First-principles data

| crystal | symmetry | method | result |
|---|---|---|---|
| Ba3Pt7Sn2 | R-3m, No. 166 | r²SCAN | interband ε2 (3 eV) 10; interband ε2 (5 eV) 7.0 |
| Au3Ga2Al | Pmmn | r²SCAN | interband ε2 (0.5 eV) 56; interband ε2 (0.75 eV) 48; interband ε2 (1 eV) 45; interband ε2 (1.25 eV) 41; interband ε2 (1.5 eV) 34; interband ε2 (2 eV) 30 |
| HfNbTe4 | P-3m1, No. 164 | r2SCAN+rVV10 | interband ε2 (0.5 eV) 11; interband ε2 (0.75 eV) 17; interband ε2 (1 eV) 19; interband ε2 (1.25 eV) 25; interband ε2 (1.5 eV) 18; interband ε2 (2 eV) 6.7 |
| Ra2SrN2 | P-3m1, No. 164 | r2SCAN+rVV10 | interband ε2 (0.5 eV) 3.3; interband ε2 (0.75 eV) 4.6; interband ε2 (1 eV) 7.6; interband ε2 (1.25 eV) 8.8; interband ε2 (1.5 eV) 14; interband ε2 (2 eV) 8.5 |